In the lab, LiO (hexagonal, P63/mmc) shows a density of 2.363 g/cm³.
Task: estimate the DFT-r2SCAN result for the lithium oxide LiO [No. 12].
Answer: crystallographic density Dx 2.02 g/cm3, decomposition energy ΔEd (compound minus competing phases) 394 meV per atom and cohesive energy 3.34 eV per atom

Q: What does DFT-r2SCAN give for BaB3N3F2 [P-3]?
A: The crystallographic density Dx is 3.50 g/cm3, the decomposition energy ΔEd (compound minus competing phases) is 35 meV per atom and the cohesive energy is 6.34 eV per atom.

In the lab, AlB2 (P6/mmm) shows a density of 3.19 g/cm³ (298 K).
Task: estimate the DFT-r2SCAN result for AlB2 [P6/mmm].
Answer: crystallographic density Dx 3.18 g/cm3, decomposition energy ΔEd (compound minus competing phases) 18 meV per atom, cohesive energy 5.37 eV per atom and electronic DOS g(EF) 0.12 per eV per atom

Q: What does DFT-r2SCAN give for Sc3MoN4 [Pm-3m]?
A: The crystallographic density Dx is 5.43 g/cm3, the decomposition energy ΔEd (compound minus competing phases) is 39 meV per atom and the cohesive energy is 6.35 eV per atom.

Task: estimate the rev-vdW-DF2 result for CaHf2O2N2 [No. 166].
Answer: crystallographic density Dx 7.57 g/cm3

Task: estimate the DFT-r2SCAN result for Na4TeO5 [I4/m].
Answer: crystallographic density Dx 3.97 g/cm3 and cohesive energy 3.71 eV per atom

Q: What does DFT-r2SCAN give for Cu2BeSiS4 [I-42m]?
A: The crystallographic density Dx is 3.66 g/cm3, the decomposition energy ΔEd (compound minus competing phases) is 35 meV per atom and the cohesive energy is 4.21 eV per atom.

Task: estimate the DFT-r2SCAN result for the strontium lanthanum oxide Sr3LaO4 [No. 129].
Answer: crystallographic density Dx 5.64 g/cm3, decomposition energy ΔEd (compound minus competing phases) 18 meV per atom and electronic DOS g(EF) 0.10 per eV per atom

Q: What does DFT-r2SCAN give for TiOsIrAl [F-43m]?
A: The crystallographic density Dx is 13.53 g/cm3, the decomposition energy ΔEd (compound minus competing phases) is -50 meV per atom and the cohesive energy is 6.85 eV per atom.

Task: estimate the r2SCAN+rVV10 result for CdZn3(CN2)4 [No. 5].
Answer: crystallographic density Dx 3.97 g/cm3, decomposition energy ΔEd (compound minus competing phases) 28 meV per atom and cohesive energy 4.82 eV per atom

Measurements on PbSe (Fm-3m) find a cohesive energy of 523 kJ/mol (heats of formation). Measurements on PbSe (rock salt, Fm-3m) find a density of 8.26 g/cm³.
Task: estimate the r2SCAN+rVV10 result for the lead selenide PbSe [No. 141].
Answer: crystallographic density Dx 8.22 g/cm3 and cohesive energy 3.54 eV per atom

Task: estimate the DFT-r2SCAN result for the Sc-Zr compound ScZr2 [No. 63].
Answer: crystallographic density Dx 5.31 g/cm3, decomposition energy ΔEd (compound minus competing phases) 8 meV per atom, cohesive energy 5.14 eV per atom and electronic DOS g(EF) 0.82 per eV per atom

Q: What does DFT-PBEsol give for the barium platinum boride BaPt2B2 [No. 139]?
A: The crystallographic density Dx is 10.61 g/cm3, the decomposition energy ΔEd (compound minus competing phases) is 239 meV per atom and the electronic DOS g(EF) is 0.27 per eV per atom.

Task: estimate the r2SCAN+rVV10 result for the potassium barium copper antimonide KBaCu2Sb2 [No. 164].
Answer: crystallographic density Dx 5.25 g/cm3, decomposition energy ΔEd (compound minus competing phases) 57 meV per atom, cohesive energy 3.38 eV per atom and electronic DOS g(EF) 0.24 per eV per atom

Task: estimate the r2SCAN+rVV10 result for CsZnSb [I4/mmm].
Answer: crystallographic density Dx 3.42 g/cm3, decomposition energy ΔEd (compound minus competing phases) 221 meV per atom and cohesive energy 2.02 eV per atom

Q: What does DFT-r2SCAN give for the Pd-Cd-In compound Pd5Cd2In2 [No. 139]?
A: The crystallographic density Dx is 10.76 g/cm3, the decomposition energy ΔEd (compound minus competing phases) is 20 meV per atom, the cohesive energy is 3.56 eV per atom and the electronic DOS g(EF) is 0.30 per eV per atom.